Computed values

Within PBE, ordered Ta0.5Nb0.5Co3 (P4/mmm) (+2% [100] uniaxial strain) is found to have a calculated bandgap of 0.00 eV.
Cd3Hg3SSe5 (P3m1) was studied in HSEsol, where its calculated bandgap equals 0.34 eV.